First-principles data

revPBE gives Cl substituting for C in HfZrC₂ in R3̄m, #166 (1 in 14) (remark: doubtful: it includes the strain energy of another functional's geometry) an energy of substitution of 0.55 eV.

vdW-DF gives t-ZrO₂ (100) (7.2 Å film) an electron affinity (EA) of 2.71 eV. Experimentally, ZrO2 (phase not stated) has an electron affinity of 2.5 eV.

DFT (PBEsol) gives Pt₂Ni₃Cu (001) in P2/m, #10 (18.7 Å film) (remark: doubtful: it includes the strain energy of another functional's geometry) a surface energy γ of 2.11 J m⁻².

DFT (PBE) predicts that Cd substituting for Li in LiPt₂ in Fd3̄m, #227 (1 in 8) has a lattice parameter a of 7.449 angstrom, a ⟨dNN⟩ (dopant site, 16-fold coordination) of 3.144 angstrom and a volumetric strain based on volume per atom of 0.694 %.

DFT (r2SCAN) predicts that a neutral vacant Li site in LiAg₂Al in Fm3̄m, #225 (32-atom cell) (remark: doubtful) has a density of states within about 0.4 eV of the Fermi energy of 0.283 states/eV per atom.

DFT (PBEsol) gives Ti₂CN (112̄0) in R3̄m, #166 (6.0 Å film) a WF of 3.78 eV.

DFT (PBE) predicts that a neutral vacant Sb site (site 6 of 6) in GaAl₅Sb₆ in Cm, #8 (36-atom cell, from the pure elements) (remark: doubtful: it includes the strain energy of another functional's geometry) has an energy of formation of 2.95 eV.

DFT (PBE) gives hexagonal GdH₃O₃ a highest spin moment of any atom of 6.792 μ_B.

DFT (PBEsol) predicts that CuZnO₂ in P3m1, #156 has a density of states within about 0.4 eV of the Fermi energy of 0.699 states/eV per atom.

vdW-DF-cx predicts that Zr₂CuSe₄ in I4₁/amd, #141 has a density of states within about 0.4 eV of the Fermi energy of 0.382 states/eV per atom.

hybrid DFT (HSE06) gives cubic perovskite NaMgF₃ a theoretical VBM–CBM gap of 8.12 eV.

DFT (PBE) gives the (100) surface of Pd2GeSi in Pmn21 (6.9 Å film) an average nearest-neighbor distance of 2.436 angstrom, a distance between the top and bottom atomic planes of the slab of 5.198 angstrom and a shortest nearest-neighbor distance of 2.368 angstrom.